crystal  system  method  remark  energy of the solute at its most stable segregation site minus that on a substitutional site in bulk CuAl₂ [eV]
Si substituting for Cu at the (101)[010] symmetric tilt grain boundary in θ-CuAl2  one solute atom per 0.92 nm²  r2SCAN meta-GGA  not checked against measurements; a lower structure of the clean boundary exists  0.08